Simulation summary

## H atom adsorbed on Rh(111) at an O precoverage of 7.9 nm⁻², in-plane cell area 1.01 nm²
rev-vdW-DF2 results
remark: this method missed its lab check on clean surfaces; the search may have missed a lower arrangement of the layer
formation energy w.r.t. H₂ gas: -0.20 eV
ΔΔE_ads vs. clean surface (positive = weaker binding): 0.32 eV